1. L12 CrNi₃: OFR2 density of states within about 0.4 eV of the Fermi energy 1.246 states/eV per atom, spin polarisation in the vicinity of the Fermi level 59.44 %, largest local spin magnetic moment μ_spin 2.396 Bohr magnetons
2. Ca₃ZnV₂O₈ in #166: PBEsol density of states within about 0.4 eV of the Fermi energy 0.409 states/eV per atom, spin polarisation in the vicinity of the Fermi level 76.21 %, highest phonon frequency at q = 0 for the cell used in the calculation 699.8 cm-1, largest local spin magnetic moment μ_spin 0.720 Bohr magnetons
3. Ti₂WC₂Si in #186: rSCAN density of states within about 0.4 eV of the Fermi energy 0.330 states/eV per atom
4. VMoSi2Ge2 in Cm: MS-PBEl density of states within about 0.4 eV of the Fermi energy 0.348 states/eV per atom